Fe$_2$O(SO$_4$)$_2$ (space group C2/m) was studied in r2SCAN+U, where its density equals 3.42 g/cm³ and its energy above competing phases equals 5 meV/atom.
Within r2SCAN, D024 TiPd$_3$ (space group P6$_3$/mmc) is found to have a density of 10.33 g/cm³, an energy above competing phases of -83 meV/atom, a cohesive energy of 4.90 eV/atom and a states at Fermi level of 0.31 per eV per atom.
Th4Co3Sb8 (space group P-4m2) was studied in r2SCAN+rVV10, where its density equals 9.38 g/cm³, its energy above competing phases equals 17 meV/atom, its cohesive energy equals 4.91 eV/atom and its states at Fermi level equals 0.35 per eV per atom.
Sr$_2$Pd (space group C2/m) was studied in r2SCAN+rVV10, where its density equals 4.38 g/cm³, its energy above competing phases equals 14 meV/atom, its cohesive energy equals 3.20 eV/atom and its states at Fermi level equals 0.51 per eV per atom.